Calculated properties

As measured, unstrained SrFeO3 (perovskite, Pm-3m) has an ordered moment of 2.7 μB (for Fe, 77 K, helical spin structure).
Q: What does DFT-PBEsol give for perovskite strontium ferrate(IV) (+4.5% uniaxial strain along [001])?
A: The near-Fermi-level density of states (DOS, window half-width ≈ 0.2 eV) is 0.224 states/eV per atom, the spin polarisation in the vicinity of the Fermi level is -29.37 %, the maximum site-projected spin moment is 2.711 Bohr magnetons, the ΔE vs. the undeformed cell is 14.65 meV/atom and the uniaxial stress (+ tensile, − compressive) is 9.015 GPa.

Q: What does rSCAN give for In (space group Pm-3n)?
A: The near-Fermi-level density of states (DOS, window half-width ≈ 0.2 eV) is 0.458 states/eV per atom.

Q: What does DFT (LDA) give for tetragonal LaY4Cd (space group P4/mmm)?
A: The near-Fermi-level density of states (DOS, window half-width ≈ 0.2 eV) is 1.440 states/eV per atom.

Task: estimate the DFT-PBEsol result for orthorhombic Cr2FeAl (space group Pmmm) (remark: doubtful).
Answer: near-Fermi-level density of states (DOS, window half-width ≈ 0.2 eV) 0.884 states/eV per atom, average vF 2.371 10⁵ m/s, spin polarisation in the vicinity of the Fermi level -54.93 % and maximum site-projected spin moment 1.295 Bohr magnetons

Task: estimate the DFT-r2SCAN result for trigonal Cu3Co4Ge2 (space group P-3m1).
Answer: near-Fermi-level density of states (DOS, window half-width ≈ 0.2 eV) 0.639 states/eV per atom, spin polarisation in the vicinity of the Fermi level -33.73 % and maximum site-projected spin moment 1.553 Bohr magnetons

Task: estimate the r²SCAN+SOC result for LaScGa2 (space group P4/mmm).
Answer: near-Fermi-level density of states (DOS, window half-width ≈ 0.2 eV) 0.565 states/eV per atom and average vF 4.037 10⁵ m/s

Task: estimate the HISS result for cubic AlPd3 (space group Pm-3m).
Answer: near-Fermi-level density of states (DOS, window half-width ≈ 0.2 eV) 0.462 states/eV per atom and average vF 5.114 10⁵ m/s

Q: What does DFT-PBEsol give for trigonal barium silicide (space group P-3m1)?
A: The near-Fermi-level density of states (DOS, window half-width ≈ 0.2 eV) is 0.364 states/eV per atom, the average vF is 5.924 10⁵ m/s, the GH is 39.90 GPa, the modulus of elasticity (Hill average) is 97.30 GPa, the elastic modulus C11 is 120.0 GPa and the elastic modulus C12 is 36.85 GPa.

Task: estimate the HISS result for La2RuGe (space group Amm2).
Answer: near-Fermi-level density of states (DOS, window half-width ≈ 0.2 eV) 0.259 states/eV per atom and average vF 4.745 10⁵ m/s

Q: What does optPBE-vdW give for orthorhombic Ti2TaCN2 (space group Imm2)?
A: The near-Fermi-level density of states (DOS, window half-width ≈ 0.2 eV) is 0.393 states/eV per atom.

Q: What does DFT-r2SCAN give for hexagonal TiSn (space group P6_3/mmc)?
A: The near-Fermi-level density of states (DOS, window half-width ≈ 0.2 eV) is 0.506 states/eV per atom and the average vF is 3.295 10⁵ m/s.

Q: What does DFT-r2SCAN give for tetragonal BaCa4Cd (space group P4/mmm) (+3% biaxial strain in the (001) plane)?
A: The near-Fermi-level density of states (DOS, window half-width ≈ 0.2 eV) is 0.964 states/eV per atom and the average in-plane stress (tensile positive) is 0.686 GPa.